According to optB88-vdW//r2SCAN+rVV10, the reaction O-[C3H9Si]* + Y(MeCp)3 → O-Y(MeCp)2* + [C3H9Si]MeCp (Y(MeCp)3 = tris(methylcyclopentadienyl)yttrium) at a full inhibitor layer of (dimethylamino)trimethylsilane (bound by SiMe3(NMe2) + H* → SiC3H9* + C2H7N; 2.5 per nm²), less one molecule per cell, on a-HfO2 with a surface OH coverage of 6.7 per nm² (1.19 nm² supercell) (remark: not checked against measurements; one patch of a glass that a learned potential made) has a ΔEr for forming the adsorbed products from the non-interacting reactants of -0.08 eV and a ΔEr for non-interacting reactants going to non-interacting products of 0.81 eV.